Calculated properties

Formula  Symmetry  Theory  Formation enthalpy [eV per atom]
tetragonal Ta-Pt-Al compound Ta2PtAl5  #123  DFT-r2SCAN  -0.32
trigonal Ru-Ir-Ag-Mo compound RuIrAgMo  #156  DFT-PBEsol  0.17
SrCaZnN2  Cmcm  DFT-PBEsol  -0.71
monoclinic B2NP  #8  PBE+D3  -0.40